B substituting for Si, plus added H, near the interface of the HfO2/SiO2 stack on Si0.75Ge0.25(001) strained to Si, 7.3 Å into the Si0.75Ge0.25 from interface 1, its upper (001) face against SiO2; HISS (remark: one site in one model; not checked against measurements); binding energy of H relative to a free H atom (positive if bound), charge state -1 before and after binding 0.88 eV; binding energy with respect to free atomic hydrogen (positive if favorable) for a Fermi level at the Si0.75Ge0.25 valence band edge 2.33 eV; hydrogen binding energy referenced to the isolated atom (Fermi energy at the center of the Si0.75Ge0.25 bandgap, positive if favorable) 1.75 eV; binding energy with respect to free atomic hydrogen for a Fermi level at the Si0.75Ge0.25 conduction-band edge (positive means favourable) 1.16 eV